Simulation summary

tetragonal Pt2Si (diplatinum silicide) [I4/mmm, No. 139], unsupported nanowire of diameter 0.46 nm with its axis along [110], made, 6 atoms/cell, cell formula Pt4Si2, competing magnetic solution, m_max = 0.04 μ_B, Σm_i = 0.18 μ_B
functional: r2SCAN meta-GGA
remark: partly reconstructed from the ideal cut
ΔE per 6-atom cell with respect to the non-spin-polarized state: -0.005 eV